1. NiPd3Sb4 in P2/m: OFR2 volume 19.4 Å^3/atom
2. Au4Hg2Cd3 in I4/mmm: r2SCAN meta-GGA volume 19.7 Å^3/atom
3. In11Ga12Sn2P23 in P3m1: HSE06 hybrid DFT volume 23.4 Å^3/atom
4. V2Te3 in C2/m: r2SCAN+rVV10 volume 24.5 Å^3/atom